Simulation summary

HSE gives Re₂MoTe₆ (No. 12) (at 8 GPa) a mean density of states in a window of roughly ±0.2 eV centred on EF of 0.320 states/eV per atom.

rev-vdW-DF2 gives TiS2 (P63/mmc) a mean density of states in a window of roughly ±0.2 eV centred on EF of 0.376 states/eV per atom, a polycrystalline shear modulus in the Voigt-Reuss-Hill approximation of 18.89 GPa, a VRH Young's modulus of 49.84 GPa, a relative energy E_rel (reference: C2/m structure) of -43.39 meV/atom and a Poisson's ratio (Voigt–Reuss–Hill average) of 0.319.

AM05 gives Sc₆TeSe (No. 38) (+3% biaxial strain in the (001) plane) (remark: doubtful: the average over energy may be far from the value at the Fermi level itself, and can even change the other way) a mean density of states in a window of roughly ±0.2 eV centred on EF of 1.273 states/eV per atom.

LDA (VWN) predicts that Gd₂BiO₂ (No. 139) (+2% biaxial strain in the (001) plane) has a mean density of states in a window of roughly ±0.2 eV centred on EF of 0.152 states/eV per atom, a DOS spin polarization near EF of -11.97 % and a highest spin moment of any atom of 6.865 μB.

r²SCAN predicts that MnAl (manganese aluminum) (No. 123) has a mean density of states in a window of roughly ±0.2 eV centred on EF of 0.510 states/eV per atom, an average Fermi velocity of 5.298 10⁵ m/s, a DOS spin polarization near EF of -45.37 % and a highest spin moment of any atom of 2.719 μB. Experimentally, MnAl (τ, P4/mmm) has an ordered moment of 1.94 μB (for Mn).

GGA-PBEsol gives TiMoCo₆ (No. 187) (-3% biaxial strain in the (0001) plane) a mean density of states in a window of roughly ±0.2 eV centred on EF of 0.882 states/eV per atom, a ΔE vs. the undeformed cell of 39.83 meV/atom and an average in-plane stress (tensile positive) of -20.02 GPa.

r²SCAN gives Fe4IrAl5 (P4/mmm) a mean density of states in a window of roughly ±0.2 eV centred on EF of 0.805 states/eV per atom, a DOS spin polarization near EF of -77.83 % and a highest spin moment of any atom of 1.055 μB.

r²SCAN predicts that UPdSb₂ (No. 129) (remark: not the ground state) has a mean density of states in a window of roughly ±0.2 eV centred on EF of 1.087 states/eV per atom, a DOS spin polarization near EF of 26.04 % and a highest spin moment of any atom of 2.442 μB.

WC gives hexagonal tricobalt nitride (no spin) a mean density of states in a window of roughly ±0.2 eV centred on EF of 1.676 states/eV per atom.

HSE predicts that BaAg₂ZnPb (No. 44) has a mean density of states in a window of roughly ±0.2 eV centred on EF of 0.329 states/eV per atom.

mBEEF predicts that Ta₇Co (No. 200) has a mean density of states in a window of roughly ±0.2 eV centred on EF of 0.938 states/eV per atom.

GGA-PBEsol gives TiNb₄ (No. 87) a mean density of states in a window of roughly ±0.2 eV centred on EF of 1.571 states/eV per atom.